r2SCAN predicts that Al-site Ag in 2H-copper aluminum dioxide (1 out of 8) has a cell length a of 2.901 angstrom, a c-axis lattice parameter of 11.33 angstrom, a mean dopant–neighbour distance over the 6 closest atoms of 2.113 angstrom and a volumetric strain based on volume per atom of 4.257 %. r2SCAN predicts that Cs3RbCu2As2 in No. 6 has a cell length a of 6.429 angstrom, a unit cell dimension b of 6.406 angstrom and a c-axis lattice parameter of 7.122 angstrom. r2SCAN gives In-site Hf in indium gallium zinc oxide (InGaZnO4) in No. 160 (1 out of 7) a cell length a of 3.318 angstrom, a c-axis lattice parameter of 25.84 angstrom, a mean dopant–neighbour distance over the 6 closest atoms of 2.113 angstrom and a volumetric strain based on volume per atom of 0.744 %. r2SCAN gives Ge3C2 in No. 44 a cell length a of 3.359 angstrom, a unit cell dimension b of 17.06 angstrom, a c-axis lattice parameter of 4.783 angstrom, a ρ_calc of 5.863 g/cm3, a nearest-neighbor distance averaged over all atoms of 2.033 angstrom and a Ge–neighbour distance averaged over the 2 closest atoms of 2.061 angstrom. r2SCAN predicts that LaGa2Al4 in No. 65 has a cell length a of 4.257 angstrom, a unit cell dimension b of 14.87 angstrom, a c-axis lattice parameter of 4.249 angstrom, a ρ_calc of 4.771 g/cm3, a nearest-neighbor distance averaged over all atoms of 2.689 angstrom and a closest atom–atom distance of 2.522 angstrom. HSE06 predicts that GaAl4N5 in No. 71 has a cell length a of 2.877 angstrom, a unit cell dimension b of 4.070 angstrom, a c-axis lattice parameter of 14.40 angstrom, a ρ_calc of 4.878 g/cm3, a nearest-neighbor distance averaged over all atoms of 2.018 angstrom and a Ga–neighbour distance averaged over the 6 closest atoms of 2.064 angstrom. r2SCAN+rVV10 predicts that Au substituting for Hg in HgCN2 in P21/c (1 in 8) has a cell length a of 5.545 angstrom, a unit cell dimension b of 7.006 angstrom, a c-axis lattice parameter of 6.763 angstrom, a mean dopant–neighbour distance over the 2 closest atoms of 1.978 angstrom and a volumetric strain based on volume per atom of 0.317 %. r2SCAN gives Co-site Rh in C15 NbCo2 (1 out of 16) a cell length a of 6.710 angstrom, a mean dopant–neighbour distance over the 6 closest atoms of 2.435 angstrom and a volumetric strain based on volume per atom of 1.606 %. r2SCAN gives O-site N (5-fold site) in potassium metaniobate (KNbO3) in No. 38 (1 out of 24) a cell length a of 3.988 angstrom, a unit cell dimension b of 5.725 angstrom, a c-axis lattice parameter of 5.736 angstrom, a mean dopant–neighbour distance over the 2 closest atoms of 2.044 angstrom and a volumetric strain based on volume per atom of 0.622 %. r2SCAN gives Ti4Mo3Al9 in No. 123 a cell length a of 5.520 angstrom and a c-axis lattice parameter of 8.124 angstrom. PBEsol predicts that tantalum dioxide fluoride (TaO2F) in No. 46 has a cell length a of 5.614 angstrom, a unit cell dimension b of 5.637 angstrom and a c-axis lattice parameter of 7.681 angstrom. r2SCAN predicts that Ir3Ni in No. 187 has a cell length a of 2.705 angstrom and a c-axis lattice parameter of 8.492 angstrom.